PdSnS (space group Pca2$_1$, No. 29), neutral interstitial Sn (Sn$_\text{i}$), 24-atom host supercell, chemical potentials taken from the elemental phases by r2SCAN+rVV10+SOC => defect formation energy 4.36 eV
pseudo-hollandite TlCr$_5$S$_8$, neutral Cr vacancy (V$_\text{Cr}$) (site 2 of 3), 28-atom host supercell, chemical potentials taken from the elemental phases by r2SCAN+rVV10 (remark: not the ground state; doubtful: it includes the strain energy of another functional's geometry) => defect formation energy 4.22 eV
In$_4$PAs$_2$Sb (space group P$\bar{4}$2m, No. 111), neutral Sb-on-P antisite (Sb$_\text{P}$), 32-atom host supercell, chemical potentials taken from the elemental phases by r2SCAN meta-GGA => defect formation energy 0.23 eV
Sc2MoGa5 (space group I4mm), neutral Mo vacancy, 32-atom cell, from the pure elements by PET-OMat-S (machine-learned potential) => defect formation energy 0.68 eV